Compound; Symmetry; Case; Functional; Remark; Substitution energy [eV]
cubic VPdNi4; No. 216; point defect Co_Pd, 1 in 4; r2SCAN; doubtful: a missing or small moment may come from starting with too little spin, or none; 0.50
Zn2BiVO6; P-1; Cd substituting for Bi, 1 in 4; r2SCAN+rVV10; -; 2.28
tetragonal Mg2CuInS4; No. 121; point defect Bi_S, 1 in 16; MACE-MPA-0 (machine-learned potential); -; 2.94
ZrS3; P21/m; Zn substituting for S (site 2 of 3), 1 in 36; r2SCAN+D3(BJ); doubtful: the k-mesh, or the interpolation on it, may be too coarse; 0.62
SrCaSn2Te4; P2/m; Ga substituting for Sn (site 1 of 2), 1 in 8; optB88-vdW; doubtful: it includes the strain energy of another functional's geometry; 0.67
Cs2NiBrCl5; I4mm; Te substituting for Br, 1 in 4; PBEsol; doubtful; -1.27
orthorhombic Zr5Si3; No. 69; point defect W_Zr (14-fold site), 1 in 20; PBEsol; -; 0.53
L12 Pt3Sn; No. 221; point defect Cd_Sn, 1 in 8; r2SCAN; -; 0.28
tetragonal YTi2Pd9; No. 123; point defect Cu_Pd (site 4 of 4), 1 in 18; HSE06; doubtful: it includes the strain energy of another functional's geometry; 0.93
hexagonal BaSr4InAl5; No. 187; point defect Sn_Al (3-fold site), 1 in 20; r2SCAN; -; -0.86
orthorhombic TaWSi; No. 62; point defect Mo_Ta, 1 in 8; r2SCAN; -; 0.82
monoclinic Pb7S5Se2; No. 12; point defect Sn_Pb (site 4 of 4), 1 in 21; r2SCAN+SOC; doubtful: it includes the strain energy of another functional's geometry; 0.32
geikielite (magnesium titanium trioxide); No. 148; point defect Bi_Mg, 1 in 8; optB86b-vdW; doubtful: it includes the strain energy of another functional's geometry; 5.85
rhombohedral Ba3Mg2Al7; No. 166; point defect Hg_Al (6-fold site), 1 in 28; optB86b-vdW; doubtful: it includes the strain energy of another functional's geometry; -0.15
Au5Sn; R32; V substituting for Sn, 1 in 4; HSE06; doubtful: it includes the strain energy of another functional's geometry; -0.34
tetragonal Au4Cu5; No. 139; point defect Zn_Cu (next to 6 Au and 6 Cu), 1 in 15; WC; doubtful: it includes the strain energy of another functional's geometry; -0.57
tetragonal FeAl5; No. 140; point defect Hg_Al (2-fold site), 1 in 40; LDA; doubtful: it includes the strain energy of another functional's geometry; 0.81
tetragonal PtPd6Ag; No. 123; point defect Cu_Pt, 1 in 4; PET-OMat-S (machine-learned potential); -; -0.22
orthorhombic BaCaMnTe3; No. 63; point defect Bi_Te (6-fold site), 1 in 18; r2SCAN; not the ground state; 2.27
monoclinic Ru2Pt5AgAl7; No. 8; point defect Ge_Al (site 4 of 7), 1 in 21; PET-MAD-S 1.6 (machine-learned potential); -; 0.61
orthorhombic Ag3PS4 (silver orthothiophosphate); No. 31; point defect Cr_P, 1 in 4; r2SCAN+rVV10; -; -0.09
hexagonal Zr4C2SbS; No. 187; point defect Sc_Zr (site 1 of 2), 1 in 16; r2SCAN; -; -0.12
Hf4Co7Si6; Im-3m; Al substituting for Co (6-fold site), 1 in 14; revTPSS; doubtful: it includes the strain energy of another functional's geometry; 2.18
trigonal Hf4S4SeTe3; No. 156; point defect O_S (site 2 of 4), 1 in 12; r2SCAN+D3(BJ); doubtful; -1.93